DFT results

Fm-3m MgO(100) on Ima2 Ba2In2O5(100) was studied in r2SCAN+rVV10 with HSE06 band edges, where its valence-band offset (MgO minus Ba2In2O5) equals -2.48 eV and its conduction-band offset (MgO minus Ba2In2O5) equals 2.04 eV.
Within r2SCAN+rVV10 with HSE06 band edges, Pnma Ca2Ge(011) on Fm-3m BaF2(110) is found to have a valence-band offset (Ca2Ge minus BaF2) of 7.47 eV and a conduction-band offset (Ca2Ge minus BaF2) of -0.670 eV.
Within r2SCAN+rVV10 with HSE06 band edges, tin selenide (010) [Cmcm]/tin dioxide (100) [P42/mnm], lattice match 2 is found to have a valence-band offset (SnSe minus SnO2) of 3.50 eV and a conduction-band offset (SnSe minus SnO2) of 1.14 eV.
Within r2SCAN+rVV10 with HSE06 band edges, calcium fluoride (111) [Fm-3m]/boron carbide (010) [Cm] is found to have a valence-band offset (CaF2 minus B4C) of -5.04 eV.
lanthanum vanadate (010) [P21/c]/lutetium nitride (100) [Fm-3m] was studied in r2SCAN+rVV10 with HSE06 band edges, where its valence-band offset (LaVO4 minus LuN) equals -3.22 eV and its conduction-band offset (LaVO4 minus LuN) equals 0.837 eV.
Within r2SCAN+rVV10 with HSE06 band edges, CZTSe(100) [I-4]/antimony trisulfide (100) [Pnma] is found to have a valence-band offset (Cu2ZnSnSe4 minus Sb2S3) of 0.742 eV and a conduction-band offset (Cu2ZnSnSe4 minus Sb2S3) of -0.280 eV.
potassium magnesium fluoride (100) [Pm-3m]/germanium dioxide (100) [P42/mnm] was studied in r2SCAN+rVV10 with HSE06 band edges, where its valence-band offset (KMgF3 minus GeO2) equals 0.218 eV and its conduction-band offset (KMgF3 minus GeO2) equals 6.27 eV.
Within r2SCAN+rVV10 with HSE06 band edges, Pm-3m KMgF3(100) on F-43m BN(100) is found to have a valence-band offset (KMgF3 minus BN) of -4.87 eV and a conduction-band offset (KMgF3 minus BN) of -0.861 eV.
gallium selenide (0001) [P-6m2]/calcium fluoride (111) [Fm-3m] was studied in r2SCAN+rVV10 with HSE06 band edges, where its valence-band offset (GaSe minus CaF2) equals 3.92 eV and its conduction-band offset (GaSe minus CaF2) equals -3.79 eV.
Within r2SCAN+rVV10 with HSE06 band edges, BaAgP(11-20) [P63/mmc]/barium fluoride (111) [Fm-3m], lattice match 2 is found to have a valence-band offset (BaAgP minus BaF2) of 5.85 eV and a conduction-band offset (BaAgP minus BaF2) of -2.25 eV.
Ca2ZnN2(001) [I4/mmm]/indium phosphide (100) [F-43m], lattice match 2 was studied in r2SCAN+rVV10 with HSE06 band edges, where its valence-band offset (Ca2ZnN2 minus InP) equals -0.299 eV and its conduction-band offset (Ca2ZnN2 minus InP) equals -0.0821 eV.
molybdenum diselenide (0001) [P63/mmc]/barium magnesium fluoride (010) [Cmc21] was studied in r2SCAN+rVV10 with HSE06 band edges, where its valence-band offset (MoSe2 minus BaMgF4) equals 4.90 eV and its conduction-band offset (MoSe2 minus BaMgF4) equals -3.17 eV.